DFT results

r²SCAN predicts that the neutral point defect Al(La) in Al3LaMn (Pm-3m) (40-atom supercell, elemental reference states) has an energy of formation of 3.70 eV. GGA-PBEsol predicts that a (101)-oriented F8Fe2Mn surface (I-42m) (thickness t = 4.3 Å) (remark: not the ground state) has a magnetic moment per atom of 1.22 μB per atom. r²SCAN predicts that FeHZr (Pmma) (remark: doubtful: the cells may be in different spin or electronic states, so their differences needn't come from the stated change) has a bulk modulus B of 126 GPa. HSE predicts that a 2D slab of ClCoF (P21/m) (1 monolayer) has a calculated E_gap of 4.40 eV. GGA-PBEsol gives the (10-10) surface of NbMo2 (P-3m1) (15.5 Å film) a WF of 3.98 eV. r²SCAN gives a (11-20)-oriented AgRu surface (R-3m) (thickness t = 8.1 Å) a mean nearest-neighbour distance of 2.593 Å, a slab thickness between the outermost nuclei of 7.146 Å and a closest atom–atom distance of 2.425 Å. HISS gives a (11-20)-oriented CNNb2Ta2 surface (P3m1) (thickness t = 7.8 Å) a density of electronic states g(E) within roughly 0.2 eV on either side of the Fermi level of 0.437 states/eV per atom. GGA-PBEsol gives a (010)-oriented Al2In3P5 surface (Cm) (thickness t = 4.0 Å) an ionisation energy of 5.66 eV. LDA predicts that ZnCd4Se2S3 (C2) (remark: doubtful: it includes the strain energy of another functional's geometry) has a ΔHf of -0.64 eV atom⁻¹. EAM (force field) gives Al3Cu2Ni3 (P-1) a polycrystalline shear modulus in the Voigt-Reuss-Hill approximation of 21.21 GPa, a VRH Young's modulus of 57.84 GPa, a Voigt-Reuss-Hill Poisson ratio ν_VRH of 0.363, a longitudinal sound speed in the polycrystalline material of 4.073 km/s, a shear sound speed (polycrystalline) of 1.888 km/s and a θD^el of 266.6 K. HSE12 predicts that Ag2CaPd2Sr (Imm2) has a volume per atom of 21.5 Å³ per atom. GGA-PBEsol predicts that the point defect Ni(Au) (next to 5 Au, 4 Sc and 1 V) in Au4ScV (P4/mmm) (1-in-16 replacement) has a density of electronic states g(E) within roughly 0.4 eV on either side of the Fermi level of 0.537 states/eV per atom, an electron spin polarization in an energy window around EF of 33.54 %, a cell spin magnetic moment of 5.586 μ_B and a max. atomic spin moment ms of 1.666 μ_B. r2SCAN+SOC gives a (110)-oriented AuCuSn surface (F-43m) (thickness t = 6.4 Å) (remark: doubtful) a density of electronic states g(E) within roughly 0.2 eV on either side of the Fermi level of 0.363 states/eV per atom. r2SCAN+rVV10 gives the (100) surface of MgNiO3 (Pnma) (10.2 Å film) a surface energy σ of 1.96 J m-2. HISS gives a (010)-oriented slab of AsIrTe (thickness of about 12 Å, with substitution of the outermost Te by Se) a calculated minimum direct band gap of 1.820 eV. HSE predicts that the point defect Pb(Al) (site 1 of 2) in Al3GaIn2Sb6 (P1) (1-in-9 replacement) (remark: doubtful) has a substitution energy E_sub of 1.48 eV.